GGA-PBE run on HfZrCN (P4/mmm), (110) surface, 9.2 Å film finished: work function = 2.74 eV
GGA-PBEsol run on hexagonal Co1 Ni1(112̄0) surface (P6̄m2, No. 187), 7.3 Å thick film finished: work function = 4.53 eV
GGA-PBE run on orthorhombic Al1 Cu1 H4(100) surface (Cmmm, No. 65), 8.8 Å thick film finished: work function = 4.20 eV
r²SCAN+D3(BJ) run on cubic Au3 Li1(111) surface (Pm3̄m, No. 221), 11.5 Å thick film finished: work function = 4.67 eV
GGA-PBE run on orthorhombic Hf1 N2 Ti1(001) surface (Pmmn, No. 59), 5.3 Å thick film finished: work function = 3.77 eV
r2SCAN meta-GGA run on tetragonal Ge1 La1 Sc1(100) surface (I4/mmm, No. 139), 4.3 Å thick film finished: work function = 2.90 eV
GGA-PBE run on trigonal C1 Hf1 N2 Zr2(101̄0) surface (P3̄m1, No. 164), 8.4 Å thick film finished: work function = 3.58 eV
GGA-PBEsol run on Cu1 O4 Sr2, film with its surfaces parallel to the (001) planes, ≈12-Å-thick layer with the outermost Sr substituted by Ca, indices in the ordered crystal's lattice basis finished: work function = 4.52 eV